{"formula": "Zn2N", "sg": "R-3m", "xc": "PET-MAD, harmonic, on a structure that the potential relaxed and DFT didn't", "lowest optical phonon at Γ (negative if imaginary) by a learned potential [cm⁻¹]": 72, "highest phonon at Γ without the LO shift by a learned potential [cm⁻¹]": 572, "lowest phonon among the waves that double the cell (negative if imaginary) by a learned potential [cm⁻¹]": 25, "top of the phonon spectrum by a learned potential [cm⁻¹]": 610, "mean phonon frequency by a learned potential [cm⁻¹]": 264, "ratio of the lowest phonon gap's upper edge to its lower (1 if there is no gap) by a learned potential": 1.08}
{"formula": "silver bismuth ruthenium oxide AgBiRuO₄", "sg": "#62", "xc": "PET-OMat, harmonic, on a structure that the potential relaxed and DFT didn't", "lowest optical phonon at Γ (negative if imaginary) by a learned potential [cm⁻¹]": 30, "highest phonon at Γ without the LO shift by a learned potential [cm⁻¹]": 558, "lowest phonon among the waves that double the cell (negative if imaginary) by a learned potential [cm⁻¹]": 25, "most imaginary phonon (negative, or 0 if there is none) by a learned potential [cm⁻¹]": 0, "top of the phonon spectrum by a learned potential [cm⁻¹]": 558, "mean phonon frequency by a learned potential [cm⁻¹]": 260}
{"formula": "calcium hafnium oxide CaHfO", "sg": "#59", "xc": "PET-MAD, harmonic, on a structure that the potential relaxed and DFT didn't", "lowest optical phonon at Γ (negative if imaginary) by a learned potential [cm⁻¹]": 21, "highest phonon at Γ without the LO shift by a learned potential [cm⁻¹]": 611, "lowest phonon among the waves that double the cell (negative if imaginary) by a learned potential [cm⁻¹]": 10, "most imaginary phonon (negative, or 0 if there is none) by a learned potential [cm⁻¹]": 0, "top of the phonon spectrum by a learned potential [cm⁻¹]": 611, "mean phonon frequency by a learned potential [cm⁻¹]": 225}
{"formula": "yttrium nickel hafnium nitride YNiHfN₃", "sg": "#62", "xc": "PET-MAD, harmonic, on a structure that the potential relaxed and DFT didn't", "lowest optical phonon at Γ (negative if imaginary) by a learned potential [cm⁻¹]": 45, "highest phonon at Γ without the LO shift by a learned potential [cm⁻¹]": 907, "lowest phonon among the waves that double the cell (negative if imaginary) by a learned potential [cm⁻¹]": 45, "most imaginary phonon (negative, or 0 if there is none) by a learned potential [cm⁻¹]": 0, "top of the phonon spectrum by a learned potential [cm⁻¹]": 910, "mean phonon frequency by a learned potential [cm⁻¹]": 351}
{"formula": "AgNbSiS₄", "sg": "#6", "xc": "PET-MAD, harmonic, on a structure that the potential relaxed and DFT didn't", "lowest optical phonon at Γ (negative if imaginary) by a learned potential [cm⁻¹]": -16, "highest phonon at Γ without the LO shift by a learned potential [cm⁻¹]": 616, "lowest phonon among the waves that double the cell (negative if imaginary) by a learned potential [cm⁻¹]": -19, "most imaginary phonon (negative, or 0 if there is none) by a learned potential [cm⁻¹]": -19, "top of the phonon spectrum by a learned potential [cm⁻¹]": 616}
{"formula": "ScC₃Bi₄", "sg": "#143", "xc": "PET-MAD, harmonic, on a structure that the potential relaxed and DFT didn't", "lowest optical phonon at Γ (negative if imaginary) by a learned potential [cm⁻¹]": 2, "highest phonon at Γ without the LO shift by a learned potential [cm⁻¹]": 1527, "lowest phonon among the waves that double the cell (negative if imaginary) by a learned potential [cm⁻¹]": 1, "most imaginary phonon (negative, or 0 if there is none) by a learned potential [cm⁻¹]": 0, "top of the phonon spectrum by a learned potential [cm⁻¹]": 1541, "mean phonon frequency by a learned potential [cm⁻¹]": 389}
{"formula": "CaCSbF", "sg": "#6", "xc": "PET-MAD, harmonic, on a structure that the potential relaxed and DFT didn't", "lowest optical phonon at Γ (negative if imaginary) by a learned potential [cm⁻¹]": 5, "highest phonon at Γ without the LO shift by a learned potential [cm⁻¹]": 1510, "lowest phonon among the waves that double the cell (negative if imaginary) by a learned potential [cm⁻¹]": 1, "most imaginary phonon (negative, or 0 if there is none) by a learned potential [cm⁻¹]": 0, "top of the phonon spectrum by a learned potential [cm⁻¹]": 1556, "mean phonon frequency by a learned potential [cm⁻¹]": 351}
{"formula": "calcium gallium antimonide CaGaSb₂", "sg": "#26", "xc": "PET-MAD, harmonic, on a structure that the potential relaxed and DFT didn't", "lowest optical phonon at Γ (negative if imaginary) by a learned potential [cm⁻¹]": 17, "highest phonon at Γ without the LO shift by a learned potential [cm⁻¹]": 234, "lowest phonon among the waves that double the cell (negative if imaginary) by a learned potential [cm⁻¹]": 9, "most imaginary phonon (negative, or 0 if there is none) by a learned potential [cm⁻¹]": 0, "top of the phonon spectrum by a learned potential [cm⁻¹]": 234, "mean phonon frequency by a learned potential [cm⁻¹]": 129}
{"formula": "barium samarium magnesium nitride Ba₂SmMgN₃", "sg": "#8", "xc": "PET-OMat, harmonic, on a structure that the potential relaxed and DFT didn't", "lowest optical phonon at Γ (negative if imaginary) by a learned potential [cm⁻¹]": 45, "highest phonon at Γ without the LO shift by a learned potential [cm⁻¹]": 509, "lowest phonon among the waves that double the cell (negative if imaginary) by a learned potential [cm⁻¹]": -13, "top of the phonon spectrum by a learned potential [cm⁻¹]": 553}
{"formula": "Cu₃AsP", "sg": "#164", "xc": "PET-MAD, harmonic, on a structure that the potential relaxed and DFT didn't", "lowest optical phonon at Γ (negative if imaginary) by a learned potential [cm⁻¹]": 8, "highest phonon at Γ without the LO shift by a learned potential [cm⁻¹]": 338, "lowest phonon among the waves that double the cell (negative if imaginary) by a learned potential [cm⁻¹]": -20, "most imaginary phonon (negative, or 0 if there is none) by a learned potential [cm⁻¹]": -20, "top of the phonon spectrum by a learned potential [cm⁻¹]": 342}
{"formula": "NbSn₂Bi intermetallic", "sg": "#5", "xc": "a learned potential, harmonic, on a structure that the potential relaxed and DFT didn't", "lowest optical phonon at Γ (negative if imaginary) by a learned potential [cm⁻¹]": 7, "highest phonon at Γ without the LO shift by a learned potential [cm⁻¹]": 260, "lowest phonon among the waves that double the cell (negative if imaginary) by a learned potential [cm⁻¹]": 3, "most imaginary phonon (negative, or 0 if there is none) by a learned potential [cm⁻¹]": 0, "top of the phonon spectrum by a learned potential [cm⁻¹]": 260, "mean phonon frequency by a learned potential [cm⁻¹]": 118}
{"formula": "Ti2Se5", "sg": "P21/m", "xc": "PET-MAD, harmonic, on a structure that the potential relaxed and DFT didn't", "lowest optical phonon at Γ (negative if imaginary) by a learned potential [cm⁻¹]": 47, "highest phonon at Γ without the LO shift by a learned potential [cm⁻¹]": 337, "lowest phonon among the waves that double the cell (negative if imaginary) by a learned potential [cm⁻¹]": 21, "most imaginary phonon (negative, or 0 if there is none) by a learned potential [cm⁻¹]": 0, "top of the phonon spectrum by a learned potential [cm⁻¹]": 338, "mean phonon frequency by a learned potential [cm⁻¹]": 161}